formula	case	functional	remark	thermochemical threshold energy at 0 K [eV]
gas-phase dissociative ionization e⁻ + SiH2(NMe2)2 → SiH(NMe2)2⁺ + H + 2 e⁻	-	r²SCAN-D4//ωB97X-D3(BJ)	not checked against measurements	9.23
the gas-phase dissociative electron attachment e⁻ + LaCl3(SMe2) → LaCl3⁻ + Me2S	-	ωB97M-V//ωB97X-D3(BJ)	not checked against measurements	-0.29
gas-phase dissociative ionization e⁻ + Ta(NEt)H3 → Ta(NEt)H2 + H⁺ + 2 e⁻	-	r²SCAN-D4//ωB97X-D3(BJ)	not checked against measurements	16.94
gas-phase DEA channel LaCl<sub>2</sub>(SH) + e⁻ → LaCl<sub>2</sub>⁻ + SH	-	ωB97M-V//ωB97X-D3(BJ)	not checked against measurements	2.77
the gas-phase dissociative ionization e⁻ + PMe2(NCO) → PMe2⁺ + NCO + 2 e⁻	-	CCSD(T)//ωB97X-D3(BJ)	not checked against measurements	11.83
gas-phase dissociative electron attachment e⁻ + Hdmae → (CH3)2NCHCH2OH + H⁻	parent molecule: 2-dimethylaminoethanol	CCSD(T)//ωB97X-D3(BJ)	not checked against measurements	3.20
gas-phase ion-pair formation e⁻ + GaMe(NHtBu) → Ga(NHtBu)⁺ + CH3⁻ + e⁻	-	ωB97M-V//ωB97X-D3(BJ)	not checked against measurements	8.67
gas-phase dissociative electron attachment e⁻ + GaH(OMe) → GaH + OCH3⁻	-	CCSD(T)//ωB97X-D3(BJ)	not checked against measurements	0.82
the gas-phase dissociative electron attachment e⁻ + Sc(SH)3 → Sc(SH)2⁻ + SH	-	B2GP-PLYP-D3(BJ)//ωB97X-D3(BJ)	not checked against measurements	2.56
gas-phase dissociative ionization e⁻ + i-C3F7CN → i-C3F7 + CN⁺ + 2 e⁻	parent molecule: heptafluoroisobutyronitrile	ωB97M-V//ωB97X-D3(BJ)	-	18.75
gas-phase dissociative electron attachment e⁻ + SiMe3(NHSiMe3) → SiMe2(NHSiMe3)⁻ + CH3	-	B2GP-PLYP-D3(BJ)//ωB97X-D3(BJ)	not checked against measurements	2.91
gas-phase dissociative electron attachment e⁻ + AlH(OMe) → AlH⁻ + OCH3	-	r²SCAN-D4//ωB97X-D3(BJ)	not checked against measurements	3.14
gas-phase ion-pair formation e⁻ + i-C3F7OCH3 → CF3CF(O)CF3⁻ + CH3⁺ + e⁻	parent molecule: heptafluoroisopropyl methyl ether	ωB97M-V//ωB97X-D3(BJ)	not checked against measurements	9.18
the gas-phase dissociative electron attachment e⁻ + TaI5 → TaI4⁻ + I	-	CCSD(T)//ωB97X-D3(BJ)	not checked against measurements; a large triples correction	-0.60
electron-induced dipolar dissociation of gaseous SiH<sub>2</sub>FI into F⁻ and SiH<sub>2</sub>I⁺	-	ωB97M-V//ωB97X-D3(BJ)	not checked against measurements	10.66
reaction (CF<sub>3</sub>CO)<sub>2</sub>O(g) + e⁻ → CF<sub>3</sub>C(O)OCO(g) + CF<sub>3</sub>⁺(g) + 2e⁻	parent molecule: trifluoroacetic anhydride	B2GP-PLYP-D3(BJ)//ωB97X-D3(BJ)	this method's mean absolute error is over its lab check's limit	12.72
gas-phase dissociative electron attachment e⁻ + TiMe3 → TiMe2 + CH3⁻	-	CCSD(T)//ωB97X-D3(BJ)	not checked against measurements	2.82
dissociative attachment process e + SiF<sub>3</sub>(OH) → F + SiF<sub>2</sub>(OH)⁻ in the gas phase	-	r²SCAN-D4//ωB97X-D3(BJ)	not checked against measurements	5.06
the gas-phase dissociative electron attachment e⁻ + Si(NMe2)(OEt) → Si(NMe2) + OEt⁻	-	r²SCAN-D4//ωB97X-D3(BJ)	not checked against measurements	2.79
gas-phase dissociative ionization e⁻ + SiH(OMe)3 → SiH(OMe)2⁺ + OCH3 + 2 e⁻	-	r²SCAN-D4//ωB97X-D3(BJ)	not checked against measurements	11.35
the gas-phase ion-pair formation e⁻ + Ni(CO)3(SMe2) → Ni(CO)2(SMe2)⁻ + CO⁺ + e⁻	-	B2GP-PLYP-D3(BJ)//ωB97X-D3(BJ)	not checked against measurements; the double hybrid and the other functionals disagree; spin-contaminated	17.19
gas-phase dissociative electron attachment e⁻ + RhCp(C2H4) → RhCp⁻ + C2H4	-	B2GP-PLYP-D3(BJ)//ωB97X-D3(BJ)	not checked against measurements	1.51
gas-phase ion-pair formation e⁻ + As2 → As⁺ + As⁻ + e⁻	parent molecule: diarsenic	r²SCAN-D4//ωB97X-D3(BJ)	not checked against measurements; an atom's spin-orbit lowering may be too small	12.97
gas-phase dissociative electron attachment e⁻ + AlMe2(NMe2) → AlMe2⁻ + NMe2	-	ωB97M-V//ωB97X-D3(BJ)	not checked against measurements	3.22
gas-phase dissociative electron attachment e⁻ + tBuOH → OtBu⁻ + H	parent molecule: tert-butanol	r²SCAN-D4//ωB97X-D3(BJ)	not checked against measurements	2.54
the gas-phase dissociative ionization e⁻ + IrOCl3 → IrOCl2 + Cl⁺ + 2 e⁻	-	PBE0-D3(BJ)//ωB97X-D3(BJ)	not checked against measurements	15.07
gas-phase ion-pair formation e⁻ + dmamp → (CH3)2NCH2C(O)CH3⁺ + CH3⁻ + e⁻	parent molecule: 1-dimethylamino-2-methyl-2-propoxyl radical	r²SCAN-D4//ωB97X-D3(BJ)	not checked against measurements	7.72
gas-phase dissociative ionization e⁻ + AlCl2(NMe2) → AlCl2⁺ + NMe2 + 2 e⁻	-	r²SCAN-D4//ωB97X-D3(BJ)	not checked against measurements	11.64
gas-phase dissociative electron attachment e⁻ + BF3(NHMe2) → BF3⁻ + HNMe2	-	B2GP-PLYP-D3(BJ)//ωB97X-D3(BJ)	not checked against measurements	1.77
gas-phase reaction of Zn(NiPr<sub>2</sub>) with a free electron to produce Zn and the NiPr<sub>2</sub>⁻ anion	-	B2GP-PLYP-D3(BJ)//ωB97X-D3(BJ)	not checked against measurements	-0.18
dissociative electron capture by gaseous NH<sub>3</sub> to give NH<sub>2</sub> + H⁻	-	r²SCAN-D4//ωB97X-D3(BJ)	not checked against measurements	3.68
the gas-phase dissociative electron attachment e⁻ + GeCl3(OMe) → GeCl3 + OCH3⁻	-	r²SCAN-D4//ωB97X-D3(BJ)	not checked against measurements	1.96